Y2CTe [R-3m, rhombohedral] by r²SCAN+rVV10 -> magnetization M 0.00 μB per atom
TiWFe4BeSi [I41md] by r2SCAN -> magnetization M 0.00 μB per atom
Cs6Ag3MnTa2Te12 [Fddd] by r²SCAN+rVV10 -> magnetization M 0.00 μB per atom
Sr3CdO4 [I-43m] by r2SCAN -> magnetization M 0.00 μB per atom
Zn2AsO5H [Pnnm, orthorhombic] by r2SCAN -> magnetization M 0.00 μB per atom
AgCsI2 [Cmcm, orthorhombic] by r²SCAN+rVV10 -> magnetization M 0.00 μB per atom
Zn3CuBa4Si19 [R3c, rhombohedral] by r2SCAN -> magnetization M 0.00 μB per atom
Sn2Pt9Ta [P6_3/mmc, hexagonal] by r2SCAN -> magnetization M 0.00 μB per atom
Nb3Y2CeO12 [C2/c, monoclinic] by r2SCAN (remark: the magnetic order is undecided) -> magnetization M 0.06 μB per atom
LaOs2GeSi [I4mm] by r2SCAN -> magnetization M 0.00 μB per atom
α-GeSe [Pnma] by vdW-DF-cx -> magnetization M 0.00 μB per atom
ZnKAs [P4/nmm, tetragonal] by r²SCAN+rVV10 -> magnetization M 0.00 μB per atom
HfCo2Si [Pnma, orthorhombic] by r2SCAN (remark: the magnetic order is undecided) -> magnetization M 0.00 μB per atom
SrPt2O5 [P42/mnm] by r2SCAN -> magnetization M 0.00 μB per atom
Al2Rh [I4/mmm, tetragonal] by r2SCAN -> magnetization M 0.00 μB per atom
NiCoTe4 [P2/m] by r2SCAN -> magnetization M 0.00 μB per atom
rock-salt SrO [Fm-3m] by PBEsol -> magnetization M 0.00 μB per atom
Cu12Li14Te13 [R3, rhombohedral] by r²SCAN+rVV10 -> magnetization M 0.00 μB per atom
Co3Sc2Si5 [C2/c, monoclinic] by r2SCAN (remark: the magnetic order is undecided) -> magnetization M 0.00 μB per atom
ReTi2N4 [P4/nmm, tetragonal] by PBEsol -> magnetization M 0.00 μB per atom
AuFe [P4/nmm, tetragonal] by r2SCAN -> magnetization M 1.50 μB per atom
ScBe3N3 [P6_3/mmc, hexagonal] by r²SCANh -> magnetization M 0.00 μB per atom
Cu5ZnGe5O18C [P1, triclinic] by r²SCAN+U -> magnetization M 0.00 μB per atom
Ti3Hf3C2N3 [Cm, monoclinic] by r2SCAN -> magnetization M 0.00 μB per atom